Q: What does TPSS give for a boron atom occupying a silicon lattice site (site 1 of 5) in CSi₅ (P6̄m2) (10% B-doped)?
A: The electronic DOS in a window of about ±0.4 eV centered on the Fermi energy is 0.149 states/eV per atom.

Q: What does DFT-LDA give for an antimony atom occupying a mercury lattice site in HgBa₂CuO₄ (mercury barium copper oxide) (P4/mmm) (1 in every 4 substituted) (remark: doubtful)?
A: The electronic DOS in a window of about ±0.4 eV centered on the Fermi energy is 0.170 states/eV per atom.

Task: estimate the PBEsol+U result for LiMgFe₄O₈ (lithium magnesium iron oxide) (F4̄3m) (remark: not the ground state).
Answer: electronic DOS in a window of about ±0.4 eV centered on the Fermi energy 0.276 states/eV per atom, spin polarisation near the Fermi level 99.99 % and max. atomic spin moment ms 4.213 Bohr magnetons

Q: What does r²SCAN+D3(BJ) give for the neutral oxygen interstitial in ordered Hf₀.₅Zr₀.₅H₂ (Imma) (24-atom supercell)?
A: The electronic DOS in a window of about ±0.4 eV centered on the Fermi energy is 0.225 states/eV per atom.